Computed values

Within DFT-LDA, rhombohedral SnTe2 (space group R-3m, No. 166) (remark: doubtful: it includes the strain energy of another functional's geometry) is found to have a total energy with respect to the pyrite-type structure of -38.34 meV/atom.